DFT results

Q: What does HISS give for an O vacancy near the SiO$_2$/polar-GaN interfaces (depth 5.8 Å in a-SiO$_2$ from interface 1 with the Ga face (0001) of GaN, site with 2 Si neighbours) (remark: one site in one model; shallow levels aren't counted)?
A: The equilibrium trap charge state with the Fermi level at E$_v$ of GaN is 2 e and the equilibrium charge state with E$_F$ at the conduction band edge of GaN is 0.00 e.

Q: What does HISS give for vacant O site near the boundary between Al$_2$O$_3$ and GaN(0001) (depth 3.8 Å in a-Al$_2$O$_3$ from interface 2 with the N face (000-1) of GaN, site with 4 Al neighbours) (remark: one site in one model; shallow levels aren't counted; a lower structure may be missing)?
A: The equilibrium trap charge state with the Fermi level at E$_v$ of GaN is 2 e and the equilibrium charge state with E$_F$ at the conduction band edge of GaN is 0.00 e.